rhombohedral DyNaS₂ (space group #166) / LDA / average DOS within approximately ±0.2 eV of the Fermi level: 3.843 states/eV per atom / Fermi velocity averaged over the Fermi surface: 0.199 10⁵ m/s / degree of spin polarisation around E_F: -100 % / maximum atom-resolved spin moment: 4.814 μ_B
trigonal HfMnN₂ (space group #156) / LDA+SOC / average DOS within approximately ±0.2 eV of the Fermi level: 0.800 states/eV per atom
tetragonal ordered Hf₁.₅Zr₀.₅Rh (space group #123), using the Hf₃TaRh₂ cell parameters / rev-vdW-DF2 / average DOS within approximately ±0.2 eV of the Fermi level: 0.779 states/eV per atom
tetragonal SnAu₂ (space group #129) / SCAN+rVV10 / average DOS within approximately ±0.2 eV of the Fermi level: 0.304 states/eV per atom
hexagonal Pd₅Mn (space group #189), [11̄00], [112̄0] shear strain component = +6.75% / GGA-PBEsol (remark: not the ground state) / average DOS within approximately ±0.2 eV of the Fermi level: 1.225 states/eV per atom / degree of spin polarisation around E_F: 19.84 % / maximum atom-resolved spin moment: 3.910 μ_B / ΔE vs. the undeformed cell: 9.651 meV atom⁻¹ / shear stress: 3.299 GPa
rhombohedral Mo₃NbTa₂ (space group #166), using the Hf₂NbMo₃ cell parameters / LDA / average DOS within approximately ±0.2 eV of the Fermi level: 0.761 states/eV per atom
tetragonal Pt₂Ir (space group #139) / r²SCAN / average DOS within approximately ±0.2 eV of the Fermi level: 1.687 states/eV per atom / Fermi velocity averaged over the Fermi surface: 3.798 10⁵ m/s / directionally averaged bare plasma frequency: 7.919 eV / Drude plasma frequency for light polarized in the basal plane: 7.914 eV / intraband plasma energy for polarisation parallel to the c axis: 7.930 eV / orientationally averaged ρλ figure of merit: 3.945 10⁻¹⁶ Ω m²
ZrPdNiGe (space group F-43m) / r²SCAN / average DOS within approximately ±0.2 eV of the Fermi level: 0.460 states/eV per atom / Fermi velocity averaged over the Fermi surface: 4.295 10⁵ m/s